Simulation summary

Formula & System & Method & Remark & Log10 of the reaction probability per collision from the gas (300 °C, if the layer doesn't block it) \\
\hline
the reaction NH3* → NH2* + H* on Ir(211) precovered with 1.6 acac per nm² & 1.82 nm² cell, acac: acetylacetonate & harmonic transition-state theory on optB88-vdW//rev-vdW-DF2 & the same calculation in rev-vdW-DF2 missed its lab check on clean surfaces' barriers; the layer has a lower arrangement that the search missed; counts from the reactant's rearranged layer; the search may have missed a lower arrangement of the layer; any barrier to entering the layer is left out & -0.3 \\
(CH3)2NNH2* → CH3N(CH2)NH2* + H* on Cp-precovered Rh(111) (1.9 Cp/nm²) & 1.57 nm² cell & harmonic transition-state theory on optB88-vdW//rev-vdW-DF2 & the same calculation in rev-vdW-DF2 missed its lab check on clean surfaces' barriers; any barrier to entering the layer is left out; may be too fast, as any rise to the separated fragments isn't counted & -0.1 \\